DFT results

Compound  Symmetry  Functional  ΔE_f [eV atom⁻¹]
ZnNi3S4  Pm-3n  r2SCAN+rVV10  -0.3
cubic CuSrO3  -  DFT (r2SCAN)  -1.5
triclinic B28C3  #1  DFT (r2SCAN)  0.0
CaZrSe3  P2/m  r2SCAN+rVV10  -1.8
orthorhombic Sn3Ga2Sr  #62  DFT (r2SCAN)  -0.3
monoclinic RhPt3O5  #10  DFT (r2SCAN)  -0.6
monoclinic Ta2Ti4C5  #12  DFT (r2SCAN)  -1.0
triclinic AgMoPO4F2  #2  r2SCAN+rVV10  -2.1